| Crystal | Space group | Functional | Transverse wave speed cT in a polycrystalline solid [km/s] | Debye temperature ΘD from the average sound velocity [K] |
|---|---|---|---|---|
| In2AlN2As | Cm | SevenNet-0+D3(BJ) (machine-learned potential) | 2.033 | 262.6 |
| ordered Sn0.5Si2.5N4 | Pm, monoclinic | PET-OMat-S+D3(BJ) (machine-learned potential) | 4.672 | 691.1 |
| BrCl5Cu6 | P31m, trigonal | PET-OMAD-S (machine-learned potential) | 1.390 | 176.2 |
| Ga2Li2OS3 | Pc, monoclinic | SevenNet-0 (machine-learned potential) | 2.635 | 333.4 |